## baddeleyite-type HfO2, point defect Na_Hf, charge -2, spin 1/2, about C1 symmetry, nucleus: Na with 7 O at 2.20 to 2.45 Å, part of the defect, 2.36 Å from the atom with the most spin
HSE06 results
remark: this charge is never the stable one; the isotropic part lacks core polarization
isotropic ²³Na hyperfine coupling a: 3.86 MHz
axial ²³Na hyperfine coupling b (A∥ = a + 2b): 3.41 MHz

## GaN, point defect Na_Ga, charge +1, spin 3/2, about C3v symmetry, nucleus: Na with 4 N at 2.22 to 2.23 Å, part of the defect, 2.23 Å from the atom with the most spin
HSE06 results
remark: the isotropic part lacks core polarization
isotropic ²³Na hyperfine coupling a: -15.9 MHz
axial ²³Na hyperfine coupling b (A∥ = a + 2b): -1.91 MHz